Computed values

Crystal, Space group, Case, Functional, Remark, Result
rhombohedral Sc-Fe-Ir compound Sc2Fe3Ir, #166, "Ir_Fe^{0} defect, supercell size: 24 atoms", DFT-r2SCAN, -, mean outward shift of the defect site's first shell of neighbours 0.044 Å; largest shift of a host atom 0.075 Å
monoclinic Zn7MgS5Se3, #8, "Va_S^{0} defect (site 2 of 5), supercell size: 32 atoms", DFT-r2SCAN, -, mean outward shift of the defect site's first shell of neighbours -0.103 Å; largest shift of a host atom 0.757 Å
MnGa12, Im-3, -, DFT-PBEsol, -, elastic constant C44 49.23 GPa; largest spin moment on one atom 0.584 μB; Poisson's ratio (Hill average) 0.239; longitudinal speed of sound in a polycrystal 4.433 km/s; transverse speed of sound in a polycrystal 2.598 km/s; elastic Debye temperature 340.7 K
HgZn4Te5, Imm2, "(100) surface, 8.7 Å film", SG4, doubtful: it includes the strain energy of another functional's geometry, surface energy 0.25 J/m2
rhombohedral CrMn2GeS6, #146, "Va_Mn^{0} defect (site 1 of 2), supercell size: 30 atoms", r2SCAN+rVV10, -, density of states within about 0.4 eV of the Fermi level 0.284 states/eV per atom; spin polarisation near the Fermi level 25.70 %; net spin moment of the cell 26.91 μB; largest spin moment on one atom 4.021 μB
(010) triclinic palladium gallium telluride Pd8GaTe2 surface, #2, 12.0 Å thick layer, DFT-PBEsol, -, work function 4.65 eV
(100) orthorhombic Ag2CaGeS4 surface, #23, 16.9 Å thick layer, r2SCAN+D3(BJ), -, computed smallest direct gap 0.967 eV
CBiO3, -, sheet, DFT (LDA), -, ionization potential 5.63 eV
tetragonal V-Pd-Au compound VPd5Au2, #139, -, r2SCAN-L, doubtful: it includes the strain energy of another functional's geometry, formation energy -0.14 eV/atom
cubic nickel zinc germanide Ni2Zn3Ge, #227, "Mn_Ni defect, 1-in-8 replacement", DFT-HSE06, -, substitution energy 1.17 eV
(11-20) trigonal platinum palladium telluride Pt2PdTe6 surface, #162, 10.5 Å thick layer, optB86b-vdW, "doubtful: the cell, or its vacuum, may be too small for this result", work function 5.03 eV
(110) tetragonal Mg-V-Ir compound MgV2Ir3 surface, #123, 9.9 Å thick layer, r2SCAN+SOC, -, work function 4.71 eV